Computed values

Ti$_2$TaFe [I4/mmm] was studied in DFT (r2SCAN), where its near-Fermi-level density of states (DOS, window half-width ≈ 0.2 eV) equals 0.993 states/eV per atom, its spin polarization near the Fermi level equals -6.11 % and its maximum local spin moment equals 1.257 Bohr magnetons.
B2 CoGa was studied in hybrid DFT (HSE06), where its near-Fermi-level density of states (DOS, window half-width ≈ 0.2 eV) equals 0.272 states/eV per atom and its average electron speed at the Fermi level equals 3.683 10⁵ m/s.
Nb$_3$Ru [Cmcm] (under biaxial strain of +1% in the (001) plane) was studied in DFT (r2SCAN), where its near-Fermi-level density of states (DOS, window half-width ≈ 0.2 eV) equals 0.571 states/eV per atom, its energy difference ΔE with respect to the unstrained lattice equals 2.857 meV atom⁻¹ and its mean in-plane stress σ$_∥$ (positive = tensile) equals 2.992 GPa.
Within AM05, Ti$_2$Fe$_2$Ir$_2$SnAl [P$\bar{4}$m2] is found to have a near-Fermi-level density of states (DOS, window half-width ≈ 0.2 eV) of 0.454 states/eV per atom, a spin polarization near the Fermi level of 86.55 % and a maximum local spin moment of 0.624 Bohr magnetons.
Within DFT (PBEsol), NbNiNO [P4/nmm] is found to have a near-Fermi-level density of states (DOS, window half-width ≈ 0.2 eV) of 0.506 states/eV per atom.
Within optB86b-vdW, IrRu$_4$Ag [P3m1] (cell parameters taken from IrCo$_4$Ag) is found to have a near-Fermi-level density of states (DOS, window half-width ≈ 0.2 eV) of 0.767 states/eV per atom.
Co$_2$Ag$_2$Ir$_3$ [Cm] was studied in DFT (PBEsol), where its near-Fermi-level density of states (DOS, window half-width ≈ 0.2 eV) equals 1.143 states/eV per atom, its spin polarization near the Fermi level equals -13.25 % and its maximum local spin moment equals 1.685 Bohr magnetons.
MoPd8 [I4/mmm] (+1.5% biaxial strain in the (001) plane) was studied in DFT (LDA) (remark: doubtful: the average over energy may be far from the value at the Fermi level itself, and can even change the other way), where its near-Fermi-level density of states (DOS, window half-width ≈ 0.2 eV) equals 0.889 states/eV per atom.
discandium carbide [P$\bar{3}$m1] (under biaxial strain of -2.25% in the (0001) plane) was studied in rVV10, where its near-Fermi-level density of states (DOS, window half-width ≈ 0.2 eV) equals 0.823 states/eV per atom, its average electron speed at the Fermi level equals 2.034 10⁵ m/s, its energy difference ΔE with respect to the unstrained lattice equals 14.30 meV atom⁻¹ and its mean in-plane stress σ$_∥$ (positive = tensile) equals -5.897 GPa.
Within hybrid DFT (HSE06), Au$_3$PO$_6$ [Cmmm] (remark: doubtful) is found to have a near-Fermi-level density of states (DOS, window half-width ≈ 0.2 eV) of 0.142 states/eV per atom.
MnFe [Pm-3m] was studied in DFT (LDA), where its near-Fermi-level density of states (DOS, window half-width ≈ 0.2 eV) equals 1.191 states/eV per atom, its average electron speed at the Fermi level equals 3.048 10⁵ m/s, its spin polarization near the Fermi level equals 47.68 % and its maximum local spin moment equals 1.725 Bohr magnetons.
SrY$_4$S$_5$ [R$\bar{3}$m] (cell parameters taken from SrY$_4$Se$_5$) was studied in DFT (LDA) (remark: doubtful: the k-mesh, or the interpolation on it, may be too coarse), where its near-Fermi-level density of states (DOS, window half-width ≈ 0.2 eV) equals 0.369 states/eV per atom.
Within r2SCAN-L, VSCl [C2/m] (ε_[010] = -2.4%, uniaxial) (remark: doubtful: the average over energy may be far from the value at the Fermi level itself, and can even change the other way) is found to have a near-Fermi-level density of states (DOS, window half-width ≈ 0.2 eV) of 0.698 states/eV per atom.
ordered In$_{0.5}$Ga$_{0.5}$Sb [P4/mmm] (ε_[110] = +1%, uniaxial) was studied in DFT (PBEsol), where its near-Fermi-level density of states (DOS, window half-width ≈ 0.2 eV) equals 0.567 states/eV per atom and its average electron speed at the Fermi level equals 8.840 10⁵ m/s.
Within WC, Ir$_3$Te$_2$ [R32] is found to have a near-Fermi-level density of states (DOS, window half-width ≈ 0.2 eV) of 0.736 states/eV per atom.
Within revTPSS, MoPt$_2$ [Immm] (at a pressure of 4 GPa) is found to have a near-Fermi-level density of states (DOS, window half-width ≈ 0.2 eV) of 0.599 states/eV per atom and an average electron speed at the Fermi level of 5.439 10⁵ m/s.
Within HISS, CuAg [Pmma] (cell parameters taken from AgAu) is found to have a near-Fermi-level density of states (DOS, window half-width ≈ 0.2 eV) of 0.262 states/eV per atom.
LiZrPdIn [P4/nmm] (cell parameters taken from LiZrNiIn) was studied in mTASK, where its near-Fermi-level density of states (DOS, window half-width ≈ 0.2 eV) equals 0.382 states/eV per atom.
Within HSE03, CoPt$_5$ [Amm2] is found to have a near-Fermi-level density of states (DOS, window half-width ≈ 0.2 eV) of 0.690 states/eV per atom, a spin polarization near the Fermi level of -16.68 % and a maximum local spin moment of 2.479 Bohr magnetons.
Within DFT (LDA), Mg3AuIn2 [P4/mmm] is found to have a near-Fermi-level density of states (DOS, window half-width ≈ 0.2 eV) of 0.358 states/eV per atom.
AmO2 [Fm-3m] (+2.25% biaxial strain in the (001) plane, other dimensions held) was studied in PBEsol+SOC (remark: doubtful), where its near-Fermi-level density of states (DOS, window half-width ≈ 0.2 eV) equals 1.101 states/eV per atom.
Within DFT (PBEsol), Ta7V [Pmmm] (+1.6% biaxial strain in the (100) plane) is found to have a near-Fermi-level density of states (DOS, window half-width ≈ 0.2 eV) of 1.413 states/eV per atom, an energy difference ΔE with respect to the unstrained lattice of 6.236 meV atom⁻¹ and a mean in-plane stress σ$_∥$ (positive = tensile) of 3.813 GPa.
Zr2InTe4 [P2/m] was studied in r2SCAN+SOC, where its near-Fermi-level density of states (DOS, window half-width ≈ 0.2 eV) equals 0.449 states/eV per atom.
Hf$_2$VAl [P4/mmm] was studied in PBEsol+SOC, where its near-Fermi-level density of states (DOS, window half-width ≈ 0.2 eV) equals 1.145 states/eV per atom, its maximum local spin moment equals 0.730 Bohr magnetons and its max. abs. orbital moment on a single atom equals 0.075 Bohr magnetons.
Within optB88-vdW, Sr2MoRhO6 [R-3] is found to have a near-Fermi-level density of states (DOS, window half-width ≈ 0.2 eV) of 0.379 states/eV per atom.
MnGaAl$_3$ [Imma] (alternating spin-up and spin-down (110) planes) was studied in DFT (PBEsol), where its near-Fermi-level density of states (DOS, window half-width ≈ 0.2 eV) equals 0.551 states/eV per atom, its maximum local spin moment equals 0.000 Bohr magnetons and its energy difference ΔE with respect to the ferromagnetically initialised state equals 11.24 meV per Mn atom.
Within HSEsol, SbAl$_2$NAs$_2$ [Imm2] is found to have a near-Fermi-level density of states (DOS, window half-width ≈ 0.2 eV) of 0.224 states/eV per atom.
Within DFT (PBEsol), CrB$_3$ [R$\bar{3}$m] (cell parameters taken from WB$_3$) (remark: doubtful: the average over energy may be far from the value at the Fermi level itself, and can even change the other way) is found to have a near-Fermi-level density of states (DOS, window half-width ≈ 0.2 eV) of 0.415 states/eV per atom.
Li$_2$SnSTe$_2$ [P3m1] was studied in DFT (PBEsol), where its near-Fermi-level density of states (DOS, window half-width ≈ 0.2 eV) equals 0.503 states/eV per atom.
TiCu$_3$ [Pm$\bar{3}$m] (cell parameters taken from TiPd$_3$) was studied in DFT (PBEsol), where its near-Fermi-level density of states (DOS, window half-width ≈ 0.2 eV) equals 1.454 states/eV per atom, its average electron speed at the Fermi level equals 2.319 10⁵ m/s, its spin polarization near the Fermi level equals 37.30 %, its shear modulus (VRH average) equals 21.31 GPa, its Hill-averaged Young's modulus equals 58.61 GPa and its elastic stiffness coefficient c$_{12}$ equals 73.58 GPa.
Within hybrid DFT (HSE06), Y$_2$FeAu [P4/mmm] (under biaxial strain of -0.75% in the (001) plane) (remark: doubtful) is found to have a near-Fermi-level density of states (DOS, window half-width ≈ 0.2 eV) of 0.469 states/eV per atom, a spin polarization near the Fermi level of 17.15 % and a maximum local spin moment of 2.701 Bohr magnetons.
InBiS2 [R-3m] (+2.4% biaxial strain in the (0001) plane, other dimensions held) was studied in optPBE-vdW, where its near-Fermi-level density of states (DOS, window half-width ≈ 0.2 eV) equals 0.165 states/eV per atom, its average electron speed at the Fermi level equals 9.897 10⁵ m/s, its energy difference ΔE with respect to the unstrained lattice equals 9.828 meV atom⁻¹ and its mean in-plane stress σ$_∥$ (positive = tensile) equals 2.422 GPa.